Crystal; System; Functional; Remark; Result
amorphous InGaZnO_x (In/Ga/Zn molar ratio 4/2/3); "O atom (of a hydroxyl; neighbours Zn at 2.03 Å (which has 4 O), Zn at 2.05 Å (5 O), In at 2.26 Å (5 O); H at 0.979 Å; 0.98 Å from the defect) at interstitial H (charge +1; as a hydroxyl; nearest metals Zn at 2.3 Å, Zn at 2.4 Å, Zn at 2.4 Å, In at 2.5 Å and Ga at 3.0 Å)"; HSE06 on r²SCAN geometries; "such values missed their lab check; a learned potential made the glass"; "quadrupole coupling C_Q of ¹⁷O -5.22 MHz; field-gradient asymmetry η 0.34"
the reaction Ru(EtCp)2* + O* → Ru(EtCp)* + cyclo[C(CH2CH3)(O)CHCHCHCH]* on Ru(10-15); -; optB88-vdW//rev-vdW-DF2; this method puts whole depositions too far uphill; reaction energy (each species adsorbed separately) -1.08 eV
dried non-crystalline SiO2 with strained, surface-exposed Si and free OH at an areal density of 1.4 nm⁻²; "C atom (in C4H10O3P; bonded to 2 H and 2 C; C-C 1.52 Å) of reacted BuPO3H2 (split into C4H10O3P (on Si) and H (on O)), adsorption density 0.69 nm⁻²"; r²SCAN+rVV10; "one small patch, and a learned potential made the glass; the surface is metastable, as it has a lower form; other products may be lower"; "bond length C-H 1.10 Å; height above the adsorbate-free surface's top heavy atom 3.2 Å"
gas-phase reaction InCl2(NHEt) → InHCl2 + HN=CHMe; -; r²SCAN-D4//PBE0-D3(BJ); not checked against measurements; activation enthalpy at 298 K (one step) 132.1 kJ/mol